Simulation summary

We ran r2SCAN on Zr3Co2 [C2/m] and found that its mean atomic volume is 17.9 Å³ per atom.

We ran r2SCAN on SnZn4Ag3Ba2 [P-4m2] and found that its bare Drude plasma energy is 3.55 eV, its minimum principal-axis bare plasma energy ħω_p,min is 2.52 eV, its first (lowest) plasmon energy is 9.61 eV, its negative of the ratio of the real to the imaginary part of the permittivity at 633 nm is 0.65, its solar absorptance α_s (opaque) is 33 % and its visible light transmission (VLT) through a 10 nm film is 26 %.

We ran r2SCAN on IrCeSi2 [Cmcm] and found that its ⟨V_Bader⟩(Ce) is 19.7 Å³, its ⟨V_Bader⟩(Ir) is 24.1 Å³ and its ⟨V_Bader⟩(Si) is 15.3 Å³.

We ran r2SCAN on Zr3Hf2Sc [P-62m] and found that its orbital-resolved DOS at E_F for Sc 3d (eV⁻¹ per Sc atom) is 0.38, its orbital-resolved DOS at E_F for Hf 5d (eV⁻¹ per Hf atom) is 0.51 and its orbital-resolved DOS at E_F for Zr 4d (eV⁻¹ per Zr atom) is 0.74.

We ran r2SCAN on ordered Ta0.5Nb0.5 [P21/m] and found that its real dielectric function ε_1(633 nm) is -3.0 and its imaginary part of the dielectric function at 633 nm is 11.

When V4BC2 [Cmcm] is calculated with r2SCAN, the average V Bader charge is 1.26 e, the average B Bader charge is -1.51 e and the average C Bader charge is -1.77 e.

We ran r2SCAN on Bi2Zr3HfP2 [P3m1] and found that its absorptive part ε_2 of the interband dielectric function averaged from 800 to 2500 nm is 35.

When BiNaSi2O6 [C2/c] is calculated with r2SCAN, the 6s-projected electron count per Bi site in the occupied bands is 1.7, the centroid of the occupied Bi 6s PDOS (E_VBM = 0) is -7.84 eV, the 6p-projected electron count per Bi site in the occupied bands is 1.3, the centroid of the occupied Bi 6p PDOS (E_VBM = 0) is -3.79 eV, the 3p-projected electron count per Si site in the occupied bands is 0.9 and the centroid of the occupied Si 3p PDOS (E_VBM = 0) is -4.71 eV.

We ran r2SCAN on CaLa3Pd8 [R3m] and found that its real dielectric function ε_1(633 nm) is -1.5 and its imaginary part of the dielectric function at 633 nm is 19.

When RhCrAs2 [Pmc21] is calculated with r2SCAN, the ρλ figure of merit along the worst transport axis is 28.8 ×10⁻¹⁶ Ω m² and the spin polarisation of the current is -8 %.

When Sc4Pt2AuZn [R-3m] is calculated with r2SCAN, the 3d-projected electron count per Sc site in the occupied bands is 1.9, the band center ε_3d − E_F of occupied Sc states is -2.47 eV, the 5d-projected electron count per Pt site in the occupied bands is 9.0, the band center ε_5d − E_F of occupied Pt states is -3.67 eV, the 5d-projected electron count per Au site in the occupied bands is 9.6 and the band center ε_5d − E_F of occupied Au states is -5.44 eV.

When HfCuKSeS2 [Cmcm] is calculated with HSE06, the calculated VBM–CBM gap is 1.31 eV.

We ran HSE06 on FrNdS2O8 [P-3] (remark: 4f levels left out) and found that its calculated minimum direct band gap is 7.13 eV, its calculated band gap including spin-orbit coupling is 7.07 eV and its calculated direct gap E_g,dir with spin-orbit coupling included is 7.07 eV.

When AgCsF3 [I4/mcm] is calculated with HSE06, the largest unsigned sphere-projected magnetic moment among silver sites is 0.57 μB and the largest unsigned sphere-projected magnetic moment among fluorine sites is 0.10 μB.

We ran r²SCAN+rVV10 on C5H5N3OS [P21/c] and found that its d_NN(H–O) is 1.02 Å, its d_NN(H–N) is 1.03 Å, its d_NN(C–H) is 1.09 Å, its d_NN(C–N) is 1.16 Å, its d_NN(C–O) is 1.31 Å and its NN C–C separation is 1.39 Å.

When Y2BiTe [R-3m] is calculated with r²SCAN+rVV10, the d_NN(Y–Bi) is 3.10 Å and the d_NN(Y–Te) is 3.12 Å.